[r²SCAN] tetragonal MnCuAu4 (P4/mmm, No. 123): Mn 3d contribution to N(E_F) in states per eV per Mn atom = 0.29, Cu 3d contribution to N(E_F) in states per eV per Cu atom = 0.12, Au 5d contribution to N(E_F) in states per eV per Au atom = 0.065
[r²SCAN] tetragonal Ti2AlB2 (P4/mbm, No. 127): L* = 77, CIELAB red-green coordinate a* = 1, b* (CIELAB color) = -1, chroma (C*_ab) = 1